Computed values

We ran LAK on r²SCAN geometries on a Zn atom (bonded to 4 O; 2.71 Å from the defect) at an O vacancy holding one H (charge +1; as H on metal; the missing O was bonded to 1 In, 1 Ga and 1 Zn; nearest metals Zn at 1.9 Å, In at 2.2 Å, Zn at 2.7 Å, Ga at 2.9 Å and In at 3.2 Å) in low-density a-InGaZnO4 (ρ = 5.24 g/cm³) (remark: such values missed their lab check; a learned potential made the glass) and found that its C_Q(⁶⁷Zn) is 21.5 MHz.